Calculated properties

Within r2SCAN+rVV10, PtSi₂S₆ (space group P3̄1m, No. 162) (temperature: 300) is found to have a LTC in the direction of easiest heat flow at 300 K from the phonon Boltzmann equation at the r2SCAN level of 38.77 W/m-K, a mean κ_lat at 300 K with no phonon–isotope scattering (r2SCAN phonon BTE) of 27.08 W/m-K, a four-phonon scattering rate of heat-carrying phonons normalized to their total rate at 300 K (Boltzmann equation, r2SCAN functional) of 2.4 %, a κ-weighted median phonon MFP (r2SCAN, BTE, 300 K) of 115.3 nm, a BTE-calculated LTC along the a axis at 300 K using r2SCAN of 38.77 W/m-K and a phonon thermal conductivity along b at 300 K from r²SCAN Boltzmann transport calculations of 38.77 W/m-K.